First-principles data

1. non-crystalline La–Mg–Sr–O–N (33.9 at.% La, 5.1 at.% Mg, 3.4 at.% Sr, 54.2 at.% O and 3.5 at.% N): r²SCAN+rVV10 (remark: a learned potential made the glass) harmonic heat capacity at 500 K 0.389 J g⁻¹ K⁻¹, harmonic heat capacity at 600 K 0.396 J g⁻¹ K⁻¹
2. non-crystalline SbPSe (atomic ratio Sb:P:Se = 40:9:51): r²SCAN+rVV10 (remark: a learned potential made the glass) harmonic heat capacity at 100 K 0.201 J g⁻¹ K⁻¹, harmonic heat capacity at 150 K 0.233 J g⁻¹ K⁻¹, harmonic heat capacity at 200 K 0.247 J g⁻¹ K⁻¹, harmonic heat capacity at 250 K 0.255 J g⁻¹ K⁻¹, harmonic heat capacity at 300 K 0.260 J g⁻¹ K⁻¹, harmonic heat capacity at 400 K 0.265 J g⁻¹ K⁻¹
3. non-crystalline Si–Mg–O–N (26.4 at.% Si, 17.6 at.% Mg, 27.5 at.% O and 28.6 at.% N): r²SCAN+rVV10 (remark: a learned potential made the glass) harmonic heat capacity at 100 K 0.230 J g⁻¹ K⁻¹, harmonic heat capacity at 150 K 0.401 J g⁻¹ K⁻¹, harmonic heat capacity at 200 K 0.548 J g⁻¹ K⁻¹, harmonic heat capacity at 250 K 0.671 J g⁻¹ K⁻¹, harmonic heat capacity at 300 K 0.770 J g⁻¹ K⁻¹, harmonic heat capacity at 400 K 0.913 J g⁻¹ K⁻¹
4. non-crystalline SiTe (atomic ratio Si:Te = 12:88): r²SCAN+rVV10 (remark: a learned potential made the glass) harmonic heat capacity at 500 K 0.212 J g⁻¹ K⁻¹, harmonic heat capacity at 600 K 0.213 J g⁻¹ K⁻¹
5. amorphous Nb54Hf46 oxide: r²SCAN+rVV10 (remark: a learned potential made the glass) harmonic heat capacity at 500 K 0.428 J g⁻¹ K⁻¹, harmonic heat capacity at 600 K 0.443 J g⁻¹ K⁻¹
6. amorphous In55Zn45 oxide: r²SCAN+rVV10 (remark: a learned potential made the glass) harmonic heat capacity at 100 K 0.191 J g⁻¹ K⁻¹, harmonic heat capacity at 150 K 0.272 J g⁻¹ K⁻¹, harmonic heat capacity at 200 K 0.332 J g⁻¹ K⁻¹, harmonic heat capacity at 250 K 0.375 J g⁻¹ K⁻¹, harmonic heat capacity at 300 K 0.405 J g⁻¹ K⁻¹, harmonic heat capacity at 400 K 0.441 J g⁻¹ K⁻¹
7. amorphous Fe57B25P18: r2SCAN meta-GGA (remark: a learned potential made the glass) harmonic heat capacity at 100 K 0.239 J g⁻¹ K⁻¹, harmonic heat capacity at 150 K 0.352 J g⁻¹ K⁻¹, harmonic heat capacity at 200 K 0.427 J g⁻¹ K⁻¹, harmonic heat capacity at 250 K 0.477 J g⁻¹ K⁻¹, harmonic heat capacity at 300 K 0.511 J g⁻¹ K⁻¹, harmonic heat capacity at 400 K 0.552 J g⁻¹ K⁻¹
8. non-crystalline C:H (72 at.% C and 28 at.% H, density 2.498 g/cm³): r²SCAN+rVV10 (remark: a learned potential made the glass; the glass is under strong stress) harmonic heat capacity at 500 K 1.42 J g⁻¹ K⁻¹, harmonic heat capacity at 600 K 1.66 J g⁻¹ K⁻¹